DFT results

* RuGd3 (space group Pnma): DFT (r2SCAN) (remark: the magnetic order is undecided) net magnetic moment μ 5.67 μ_B/atom
* Bi2RhAc2 (space group Pn-3m): the learned potential PET-MAD, at its own relaxed structure and not DFT's mean atomic volume of the MLFF-optimized structure 34.36 Å3/atom, formation energy from a machine learning potential at its own optimized geometries -0.902 eV atom⁻¹, energy relative to competing phases from a machine-learning potential at its own optimized geometries 85 meV per atom
* Se2O4 (space group P-1): r2SCAN+D4 enthalpy of formation -0.65 eV atom⁻¹; vs experimental value: SeO2 (P42/mbc): formation enthalpy -56.33 kcal/mol (298 K)
* CrBeB (space group Cmcm): DFT-PBE net magnetic moment μ 0.00 μ_B/atom
* Rh4FeLa (space group Cmmm): DFT-PBE ρ_calc 9.76 g/cm3, E_hull (compound itself excluded from the hull) 84 meV per atom, cohesion energy 5.63 eV atom⁻¹, DOS at the Fermi level 1.23 per eV per atom
* LuO2H (space group P63/mmc): DFT-PBE volume 11.7 Å3/atom
* Ru2BaO7 (space group C2): r2SCAN+rVV10 net magnetic moment μ 0.00 μ_B/atom
* Fe2GeSe4 (space group Pmn2_1): DFT (r2SCAN) net magnetic moment μ 0.00 μ_B/atom